DFT results

Mg3HfTi2Zr3Pd3 (Cmm2) / hybrid DFT (HSE06) / ΔH$_f$ -0.43 eV per atom
triclinic AlGa$_4$As$_4$N (P1) / DFT (r2SCAN) / ΔH$_f$ -0.47 eV per atom
monoclinic In$_4$P$_3$N (Cm) / DFT-PBEsol / ΔH$_f$ -0.05 eV per atom
tetragonal zinc thallium selenide (ZnTl$_2$Se$_4$) (I$\bar{4}$2m) / DFT-PBEsol / ΔH$_f$ -0.29 eV per atom
cubic cesium cadmium tin iodide (Cs$_2$CdSnI$_6$) (Fm$\bar{3}$m) / hybrid DFT (HSE06) / ΔH$_f$ -1.12 eV per atom
monoclinic Cd$_3$MgTeS$_3$ (Cm) / PET-MAD-S 1.6 (machine-learned potential) / ΔH$_f$ -0.93 eV per atom
rhombohedral barium silver phosphide (Ba$_2$AgP) (R$\bar{3}$m) / vdW-DF3-opt1 / ΔH$_f$ -0.67 eV per atom
cubic intermetallic VFeCoIn (F$\bar{4}$3m) / DFT (LDA) (remark: not the ground state) / ΔH$_f$ -0.03 eV per atom
Sc5Ni3 (P4/mmm) / DFT-PBEsol / ΔH$_f$ -0.35 eV per atom
monoclinic hafnium zirconium oxide (Hf$_3$ZrO$_8$) (P2/m) / DFT (r2SCAN) / ΔH$_f$ -3.85 eV per atom
PtNiSi2 (Pmc21) / rev-vdW-DF2 / ΔH$_f$ -0.57 eV per atom
tetragonal MgCdCs$_2$I$_2$Br$_4$ (I4/mmm) / hybrid DFT (HSE06) (remark: doubtful: it includes the strain energy of another functional's geometry) / ΔH$_f$ -1.50 eV per atom
tetragonal cadmium mercury oxide (Cd$_4$HgO$_5$) (I4/m) / DFT (LDA) / ΔH$_f$ -1.24 eV per atom
tetragonal lead tin sulfide (Pb$_4$SnS$_5$) (I4/mmm) / PET-OMAD-S (machine-learned potential) / ΔH$_f$ -0.53 eV per atom
cubic CuAt (F$\bar{4}$3m) / LAK / ΔH$_f$ -0.35 eV per atom
YOBr (R-3m) / PBEsol+D3(BJ) / ΔH$_f$ -3.17 eV per atom